| compound | system | functional | average effective coordination number of W | average bond length of W [Å] | average effective coordination number of O | average bond length of O [Å] |
|---|---|---|---|---|---|---|
| monoclinic P21/c Hf₀.₅Zr₀.₅O₂ co-doped with Y (6.25%) and W (3.12%) on the cation sublattice | zero pressure, one Zr₁₅Hf₁₄Y₂WO₆₄ SQS | r²SCAN+rVV10 | 6.2 | 1.966 | 3.4 | 2.132 |